DFT results

Task: estimate the DFT-LDA result for Cs4RbCuO2Se in P4/mmm (remark: doubtful).
Answer: directionally averaged hole effective mass (harmonic mean) 2.065 m_0

Q: What does DFT (r2SCAN) give for V5NbHf2S12 in #1 (under biaxial strain of +3.6% in the (001) plane, other dimensions fixed) (remark: without LO-TO splitting)?
A: The highest optical phonon frequency at Γ is 409 cm^-1.

Task: estimate the DFT (PBEsol) result for KIn2Cu3P2 in R-3m.
Answer: lowest zone-center optical phonon frequency (negative if imaginary) 41.84 cm^-1

Q: What does DFT (r2SCAN) give for Ni2AgSb in Fm-3m (on the lattice of Ni2CuSb)?
A: The magnetization M is 0.0 μB/atom.

Task: estimate the DFT (r2SCAN) result for Ca6Se3O2 in C2/m (remark: without LO-TO splitting).
Answer: highest optical phonon frequency at Γ 310 cm^-1

Task: estimate the DFT (PBEsol) result for WMnBaO6 in #149 (uniaxially strained by -1% along [11-20]).
Answer: largest local spin magnetic moment μ_spin 2.515 μ_B, strain energy per atom 0.597 meV/atom and uniaxial tensile stress (negative in compression) -1.325 GPa

Q: What does PET-MAD-S 1.6 (machine-learned potential) give for VHfCN in #31?
A: The B0 is 240 GPa.

Task: estimate the DFT (r2SCAN) result for InPdRuCa in #216.
Answer: ΔEf -0.2 eV per atom